At the r²SCAN+rVV10 level, La<sub>8</sub>CSe<sub>4</sub>S<sub>3</sub> (No. 166) shows a maximum ρλ over the transport axes of 31.9 ×10⁻¹⁶ Ω m². According to r²SCAN+rVV10, BaCaCdSe<sub>3</sub> (No. 63) has an E_above_hull of 40 meV per atom, an atomization energy per atom of 4.11 eV per atom and a ρ<sub>calc</sub> of 5.14 g/cc. According to r2SCAN, EuAlF<sub>6</sub> (No. 225) has a separation of the two highest valence bands in the VBM spin channel of 0.00 eV and an absolute energy difference between the majority- and minority-spin VBMs of 1.24 eV. At the r²SCAN+rVV10 shifted to the HSE06 gap level, C<sub>10</sub>H<sub>24</sub>Cl<sub>4</sub>CuN<sub>4</sub>S<sub>2</sub> (No. 2) shows a long-wavelength limit of the optical refractive index n<sub>∞</sub> of 1.70, an optical dielectric constant of 2.91, an index of refraction n for 589 nm light of 1.73, an optical anisotropy Δn in the long-wavelength limit of 0.189, a birefringence at a wavelength of 589 nm of 0.215 and a constringence of 28.